First-principles data

the gas-phase oxidative addition IrCp + SiH2Cl2 → Ir(SiH2Cl)CpCl / CCSD(T)//ωB97X-D3(BJ) (remark: the same calculation in ωB97M-V missed its lab check on transition metals' reaction enthalpies; strong spin-orbit coupling is left out) / enthalpy change from reactants to products at 298 K -329.8 kJ mol⁻¹
amorphous InGaZnO4 generated with a cooling rate of 270 K/ps, O atom (bonded to 1 Ga and 3 Zn; 3.56 Å from the defect) at interstitial H (charge +1; as a hydroxyl; nearest metals In at 2.7 Å, Zn at 2.8 Å, In at 2.8 Å, In at 3.1 Å and In at 3.1 Å) / r²SCAN (remark: not checked against measurements; a learned potential made the glass; includes a lasting rearrangement of the glass; without the cell's charged background, about 0.2 eV higher per unit of positive charge; with the core hole its sign may differ) / initial-state O 1s core-level binding energy shift relative to the O average in the defect-free film 0.42 eV / defect-induced initial-state shift in the O 1s binding energy of the same atom 0.18 eV
GaF3(01-12) with one added GaF3 unit, reaction Ga* + 3 F* + HCl(g) → GaF2Cl(g) + HF(g) at the added Ga atom (originally bonded to 6 F), 2.01 nm² cell / rev-vdW-DF2//r²SCAN+rVV10 (remark: r2SCAN+rVV10 missed its lab check on which materials etch) / overall ΔE per removed atom 1.75 eV
aluminum (111) surface, bare before adsorption, with 21.8 × 10¹⁴ H atoms/cm² adsorbed, removal of one surface atom as AlH(g), in-plane supercell area: 0.83 nm2 / RPBE//r²SCAN+rVV10 (remark: not checked against measurements; a rebuilt layer, which a real surface needn't reach; an upper bound) / lowest-energy removal cost among the sites examined, any ligands taken off the surface 2.93 eV
Si–O bond cleavage in the tin silicate cluster model Si(OH)3–OSn(OH)3 by F⁻ in aqueous solution, 3 additional explicit H₂O, etchant at 1 mol L⁻¹, alternative pathway (associative) rather than the lowest found / ωB97M-V/SMD//B3LYP-D4 (remark: this method missed its lab check; the metal has fewer neighbors than in many solids, so may react far more easily than its film; the metal may hold too few waters; forms with a further bridge, which can be much lower, were left out) / ΔG‡ at 25 °C (maximum rise in G from the reactants or any prior minimum) 69.5 kJ mol⁻¹
the gas-phase ion-pair formation e⁻ + ZrO(OH)2 → Zr(OH)2⁺ + O⁻ + e⁻ / PBE0-D3(BJ)//ωB97X-D3(BJ) (remark: not checked against measurements) / thermochemical threshold at 0 K 12.06 eV
Si(100)-(2×1), with one H on each dimer atom, etch step (*Si)Si(OH)3 + H2O(g) + NH3(g) → *SiH + NH3(g) + Si(OH)4(g) (H2O breaking the last Si-Si back bond, with NH3 as the proton's relay; once the site has reacted with 2 H2O), 1.18 nm² cell / rev-vdW-DF2//r²SCAN+rVV10 (remark: not checked against measurements) / E_coads of both molecules before reaction (negative if bound) -0.99 eV / overall reaction energy, separated reactants to separated products -0.99 eV / reaction energy with products still adsorbed, relative to the separated reactants -1.59 eV / total desorption energy of both gaseous products 0.60 eV
hexagonal Ru in P6_3/mmc, dissolved Ti / r²SCAN (remark: this method missed its lab check on differences between solutes) / equilibrium activation energy for diffusion by the vacancy mechanism, relative to its most stable site 5.01 eV